{"formula": "trigonal HgAlSCl", "sg": "P3m1", "case": "(112̄0) slab, 3.6 Å film", "xc": "HISS+SOC", "remark": "doubtful: it includes the strain energy of another functional's geometry", "γ_surf [J m⁻²]": 0.15}
{"formula": "ilmenite-type lithium metaniobate", "sg": "R3̄", "case": "Co_Li, 25% Co", "xc": "HISS", "remark": "doubtful", "computed widest gap in the density of states around E_F [eV]": 2.565, "measured": "undoped LiNbO3 (R3c): optical gap 3.7 eV (298 K)"}